aqueous-phase [Ca(NH₂OH)(OH)(H₂O)₆]+, dodecahedral, singlet, ligand bound by 1 amine N, protonated at O on N; ligand, in any protonation state: hydroxylamine | ωB97M-V/SMD//B3LYP-D4 with no outer waters | IAO charge on Ca 1.75 e | sum of IAO partial charges over the atoms of the NH₂OH ligand -0.12 e | average net charge per water ligand from IAO population analysis 0.02 e | sum of IAO atomic charges over the OH ligand -0.77 e | most positive H atomic charge (IAO) 0.423 e